Simulation summary

r²SCAN gives Ga2PdCa8 [C2/m, no. 12] a reflectance at 450 nm of 52 %, a reflectance at 550 nm of 53 %, a reflectance at 633 nm of 56 % and a reflectance at 650 nm of 57 %.
r²SCAN predicts that InRhBa [P2_1/c, no. 14] has a reflectance at 450 nm of 48 %, a reflectance at 550 nm of 49 %, a reflectance at 633 nm of 50 % and a reflectance at 650 nm of 50 %.